Within r2SCAN, magnesium iridium palladium silicide (Mg$_{2}$Ir$_{3}$PdSi$_{4}$) [P$\bar{4}$m2] is found to have an electrons per atom (filled shells, Pd 4d) of 9.2, a band centre from the Fermi level (filled shells, Pd 4d) of -4.78 eV, an electrons per atom (filled shells, Ir 5d) of 8.2, a band centre from the Fermi level (filled shells, Ir 5d) of -3.85 eV, an electrons per atom (filled shells, Si 3p) of 2.9 and a band centre from the Fermi level (filled shells, Si 3p) of -4.79 eV.
Within r2SCAN, CuAg5 [C2/m] is found to have an electrons per atom (filled shells, Cu 3d) of 9.8, a band centre from the Fermi level (filled shells, Cu 3d) of -2.40 eV, an electrons per atom (filled shells, Ag 4d) of 9.9 and a band centre from the Fermi level (filled shells, Ag 4d) of -4.86 eV.
Within r2SCAN, thallium osmium fluoride (TlOsF$_{6}$) [R$\bar{3}$m] is found to have an electrons per atom (filled shells, F 2p) of 5.5 and a band centre from the valence band top (filled shells, F 2p) of -4.00 eV.
the Ca-Mg-Pt-Al compound CaMgPt$_{2}$Al$_{2}$ [P$\bar{3}$m1] was studied in r2SCAN, where its electrons per atom (filled shells, Pt 5d) equals 9.2, its band centre from the Fermi level (filled shells, Pt 5d) equals -3.69 eV, its electrons per atom (filled shells, Al 3p) equals 2.5 and its band centre from the Fermi level (filled shells, Al 3p) equals -3.24 eV.
BaNi$_{2}$AsP [I4mm] was studied in r2SCAN, where its electrons per atom (filled shells, Ba 5p) equals 6.0, its band centre from the Fermi level (filled shells, Ba 5p) equals -13.85 eV, its electrons per atom (filled shells, Ni 3d) equals 8.9, its band centre from the Fermi level (filled shells, Ni 3d) equals -2.35 eV, its electrons per atom (filled shells, As 4s) equals 1.7 and its band centre from the Fermi level (filled shells, As 4s) equals -11.58 eV.
YP3O9 [Cc] was studied in r2SCAN, where its electrons per atom (filled shells, Y 4d) equals 1.1, its band centre from the valence band top (filled shells, Y 4d) equals -3.29 eV, its electrons per atom (filled shells, P 3p) equals 1.1, its band centre from the valence band top (filled shells, P 3p) equals -5.57 eV, its electrons per atom (filled shells, O 2p) equals 5.0 and its band centre from the valence band top (filled shells, O 2p) equals -2.67 eV.
Within r2SCAN, TiRu3O8 [Immm] is found to have an electrons per atom (filled shells, Ti 3d) of 1.9, a band centre from the Fermi level (filled shells, Ti 3d) of -4.72 eV, an electrons per atom (filled shells, Ru 4d) of 5.9, a band centre from the Fermi level (filled shells, Ru 4d) of -3.70 eV, an electrons per atom (filled shells, O 2p) of 4.8 and a band centre from the Fermi level (filled shells, O 2p) of -4.72 eV.
Within r2SCAN, SrAg2SnSi [I4mm] is found to have an electrons per atom (filled shells, Ag 4d) of 9.8, a band centre from the Fermi level (filled shells, Ag 4d) of -5.11 eV, an electrons per atom (filled shells, Sn 5s) of 1.6, a band centre from the Fermi level (filled shells, Sn 5s) of -7.52 eV, an electrons per atom (filled shells, Sn 5p) of 3.4 and a band centre from the Fermi level (filled shells, Sn 5p) of -2.48 eV.
nickel aluminum arsenide (NiAlAs) [F$\bar{4}$3m] was studied in r2SCAN, where its electrons per atom (filled shells, Ni 3d) equals 8.9, its band centre from the Fermi level (filled shells, Ni 3d) equals -3.10 eV, its electrons per atom (filled shells, Al 3p) equals 1.9, its electrons per atom (filled shells, As 4s) equals 1.5, its band centre from the Fermi level (filled shells, As 4s) equals -12.44 eV and its electrons per atom (filled shells, As 4p) equals 3.7.
Within r2SCAN, the La-Au-Al compound La$_{2}$AuAl$_{7}$ [P$\bar{4}$m2] is found to have an electrons per atom (filled shells, La 5d) of 2.3, a band centre from the Fermi level (filled shells, La 5d) of -2.47 eV, an electrons per atom (filled shells, La 4f) of 0.2, a band centre from the Fermi level (filled shells, La 4f) of -1.69 eV, an electrons per atom (filled shells, Au 5d) of 9.5 and a band centre from the Fermi level (filled shells, Au 5d) of -5.61 eV.
the Y-Mg-Ir compound YMg$_{2}$Ir [Pnma] was studied in r2SCAN, where its electrons per atom (filled shells, Y 4d) equals 2.3, its band centre from the Fermi level (filled shells, Y 4d) equals -2.22 eV, its electrons per atom (filled shells, Ir 5d) equals 8.5 and its band centre from the Fermi level (filled shells, Ir 5d) equals -2.47 eV.
Within r2SCAN, La6CoIr2Au [R3] is found to have an electrons per atom (filled shells, La 5d) of 2.1, a band centre from the Fermi level (filled shells, La 5d) of -2.06 eV, an electrons per atom (filled shells, La 4f) of 0.2, a band centre from the Fermi level (filled shells, La 4f) of -1.92 eV, an electrons per atom (filled shells, Co 3d) of 8.0 and a band centre from the Fermi level (filled shells, Co 3d) of -1.52 eV.
AgSbF$_{4}$ [I4$_{1}$md] was studied in r2SCAN, where its electrons per atom (filled shells, F 2p) equals 5.6 and its band centre from the valence band top (filled shells, F 2p) equals -4.80 eV.
Within r2SCAN+U, strontium chromium americium oxide (SrCrAmO$_{4}$) [I4mm] is found to have an electrons per atom (filled shells, O 2p) of 5.0 and a band centre from the valence band top (filled shells, O 2p) of -3.56 eV.
Within r2SCAN+rVV10, potassium mercury cadmium telluride (K$_{2}$Hg$_{2}$CdTe$_{4}$) [C2/m] is found to have an electrons per atom (filled shells, K 3p) of 6.0, a band centre from the valence band top (filled shells, K 3p) of -14.51 eV, an electrons per atom (filled shells, Hg 5d) of 10, a band centre from the valence band top (filled shells, Hg 5d) of -7.15 eV, an electrons per atom (filled shells, Cd 4d) of 10 and a band centre from the valence band top (filled shells, Cd 4d) of -8.82 eV.
Within r2SCAN+rVV10, mercury cadmium tin selenide (HgCdSnSe$_{4}$) [I$\bar{4}$] is found to have an electrons per atom (filled shells, Hg 5d) of 10, a band centre from the valence band top (filled shells, Hg 5d) of -6.34 eV, an electrons per atom (filled shells, Cd 4d) of 10, a band centre from the valence band top (filled shells, Cd 4d) of -8.00 eV, an electrons per atom (filled shells, Sn 5s) of 1.3 and a band centre from the valence band top (filled shells, Sn 5s) of -7.97 eV.